DFT results

## Σ13(320) GB in Ir
r2SCAN (VASP, on a learned potential's structure, coarse mesh) results
boundary energy: 1.96 J/m²

## Σ11(332) grain boundary in Mo, second form
PET-MAD (a learned potential) results
boundary energy: 2.11 J/m²
excess volume: 0.206 Å

## Σ3(111) GB in pure Cu
r2SCAN (our DFT code, on a learned potential's structure, coarse mesh) results
boundary energy: 0.0359 J/m²

## grain boundary on the (10-14) plane in Ru
r2SCAN (VASP, on a learned potential's structure, coarse mesh) results
boundary energy: 1.88 J/m²